Simulation summary

Formula, Symmetry, Method, Remark, Highest Γ-point phonon frequency [cm^-1]
CaSn₂, R3̄m, DFT (PBEsol), without LO-TO splitting, 188